Simulation summary

When K2SnF6 (potassium tin fluoride) (P-3m1) is calculated with GGA-PBEsol, the cell volume per atom is 15 Å³/atom.